First-principles data

At the ωB97M-V//PBE0-D3(BJ) level, the gas-phase reaction [In(OSiMe3)3]2 → 2 In(OSiMe3)3 (remark: not checked against measurements) shows a dissociation enthalpy at 298 K of 268.4 kJ mol⁻¹, a ΔG (298 K, 1 bar) of 193 kJ mol⁻¹, a ΔG (500 K, 1 bar) of 140 kJ mol⁻¹ and a ΔG (700 K, 1 bar) of 88 kJ mol⁻¹.
At the r2SCAN meta-GGA level, an As DB with three Ga back bonds near the HfO2/(110) GaAs interface (1.2 Å into the GaAs from interface 2, the lower (110) face of GaAs against HfO2, total charge 0, reaction: As• + H2 → As-H + H) (remark: one path at one site in one model; the released atom ends up bonded, not free; not checked against measurements) shows a barrier for the forward reaction of 0.75 eV, an activation energy of the reverse reaction of 0.79 eV and a reaction energy of -0.04 eV.